Crystal  Space group  System  Method  Remark  Result
Ti  -  (10-10)-oriented film, slab thickness of about 13 Å  DFT (PBEsol)  -  density of states within about 0.2 eV of the Fermi level 1.584 states/eV per atom
CdO  Fm-3m  (001) surface plane, 7.1-Å-thick slab  DFT-LDA  doubtful  density of states within about 0.2 eV of the Fermi level 0.072 states/eV per atom
W<sub>2</sub>NbS<sub>6</sub>  Cm  two-dimensional crystal, 2L  rev-vdW-DF2  -  density of states within about 0.2 eV of the Fermi level 0.365 states/eV per atom
WTa<sub>2</sub>CN<sub>2</sub>  Amm2  (010) surface plane, 13.2-Å-thick slab  DFT (PBEsol)  -  density of states within about 0.2 eV of the Fermi level 0.334 states/eV per atom
SnNiAg<sub>2</sub>  -  (100)-oriented film, ~9 Å thick, indexed on the ordered crystal's axes, outermost Ni replaced by Co  DFT (PBE)  -  density of states within about 0.2 eV of the Fermi level 0.738 states/eV per atom; spin polarisation near the Fermi level -27.23 %; largest spin moment on one atom 1.298 μB
C49 TiSi<sub>2</sub>  Cmcm  (001) surface plane, 7.2-Å-thick slab  DFT-LDA  -  density of states within about 0.2 eV of the Fermi level 0.462 states/eV per atom
body-centered cubic Mo  -  (001) surface plane, 11.1-Å-thick slab  DFT (r2SCAN)  -  density of states within about 0.2 eV of the Fermi level 0.945 states/eV per atom
ReMoS<sub>4</sub>  C2/m  two-dimensional crystal, 2L  rev-vdW-DF2  -  density of states within about 0.2 eV of the Fermi level 0.452 states/eV per atom
AlInAs<sub>2</sub>  P-3m1  (10-10) surface plane, 10.0-Å-thick slab  DFT-LDA  -  density of states within about 0.2 eV of the Fermi level 0.478 states/eV per atom
CuAl<sub>2</sub>  -  (110)-oriented film, thickness of about 12 Å, with substitution of the outermost Al by In  DFT (PBEsol)  -  density of states within about 0.2 eV of the Fermi level 0.336 states/eV per atom
Ti<sub>2</sub>NbHf<sub>2</sub>C<sub>5</sub>  Imm2  (010) surface plane, 8.9-Å-thick slab  DFT (r2SCAN)  doubtful  density of states within about 0.2 eV of the Fermi level 0.264 states/eV per atom
Al<sub>3</sub>Cu<sub>4</sub>  R-3m  (11-20) surface plane, 4.0-Å-thick slab  DFT (PBEsol)  -  density of states within about 0.2 eV of the Fermi level 0.349 states/eV per atom